Calculated properties

Within optB88-vdW//rev-vdW-DF2, PV3 (space group No. 86) (remark: not checked against measurements) is found to have a harmonic free energy of formation at 200 °C (from solid V and black phosphorus) of -0.596 eV/atom, a harmonic free energy of formation at 300 °C (from solid V and black phosphorus) of -0.588 eV/atom and a harmonic free energy of formation at 400 °C (from solid V and black phosphorus) of -0.580 eV/atom.
a coherently strained Ir monolayer on Cu(111) was studied in r2SCAN+rVV10 (remark: the added element's arrangement is assumed), where its d-band centre of top-layer Ir relative to the Fermi level equals -2.49 eV.
nitrogen substituting for oxygen in amorphous indium zinc oxide with In:Zn = 1:2 (EF at the conduction band edge, referenced to half the total energies of N2 and O2) was studied in HSE06 (remark: a learned potential made the glass; not checked against measurements, and a related check on crystals missed; a single hole may be bound too weakly), where its standard deviation over sites of the formation energy (charge 0) equals 0.18 eV.
HNMe2 adsorbed on TiN(111), with a full layer of O in the places of the next N, and H on one O in three (molecularly adsorbed at 1.08 per nm²) was studied in r2SCAN+rVV10 (remark: an idealized termination; at best metastable, as a reacted form is lower in r2SCAN+rVV10), where its net Bader charge on the adsorbate equals 0.18 e and its work function change on adsorption equals -1.17 eV.
Within HSE06 on r2SCAN geometries, an O atom (bonded to 1 In, 1 Ga and 1 Zn; 3.42 Å from the defect) at an O vacancy (charge +2; the missing O was bonded to 2 In and 2 Zn; nearest metals Zn at 2.1 Å, In at 2.3 Å, In at 2.4 Å, Zn at 2.6 Å and Ga at 3.2 Å) in InGaZnO4 (amorphous) (remark: such values missed their lab check; a learned potential made the glass) is found to have a quadrupole coupling C_Q of ¹⁷O of 5.34 MHz.
Within r2SCAN-D4/SMD//B3LYP-D4 with no outer waters, the aqueous-phase ligand exchange [Cu(C6H4O2)(H2O)2] + C6H4O2²⁻ → [Cu(C6H4O2)2]²⁻ + 2 H2O (ligand, in any protonation state: catecholate) (remark: the same calculation in ωB97M-V/SMD missed its lab check; the method's mean absolute error on like measurements is 8.8 log units; a ligand is largely a radical, so the oxidation state is only formal) is found to have a log10 of the binding constant at 25 °C of 28.2.
H–N bond cleavage in adsorbed NH on Ru(10-11), leaving H* and N* was studied in harmonic transition-state theory on RPBE//rev-vdW-DF2, where its log10 of the forward rate constant in s⁻¹ (200 °C) equals 2.4, its log10 of the forward rate constant in s⁻¹ (300 °C) equals 4.4, its log10 of the forward rate constant in s⁻¹ (400 °C) equals 5.7 and its log10 of the backward rate constant in s⁻¹ (300 °C, per site at unit coverages) equals 2.9.
The reaction Si-O + HCl → Si-Cl + H-O of one molecule with one Si-O bond in organosilicate glass (SiCOH) with one methyl group to three Si (modelled as Si30C10O55H30) (at one 1.63 Å bond picked as typical, with the attacked Si bonded to 3 O and 1 C, and the leaving O to 2 Si at an angle of 144° to the bond) was studied in r2SCAN+rVV10 (remark: this method missed its lab check on reaction energies; the glass is a bond-switching model), where its reaction energy (from the free gas and the empty glass, negative if favourable) equals 1.08 eV.